DFT results

orthorhombic ZnSiN2 in Pna21; derived from first-order quasi-harmonic phonons in HSE06 (with r2SCAN's k-mesh correction); HSE06-calculated strength of the thermoelastic relaxation at 300 K 3.65 parts per thousand
monoclinic Be1 O8 Si2 Zn3 in C2, #5; derived from first-order quasi-harmonic phonons in HSE06 (with r2SCAN's k-mesh correction); HSE06-calculated strength of the thermoelastic relaxation at 300 K 2.11 parts per thousand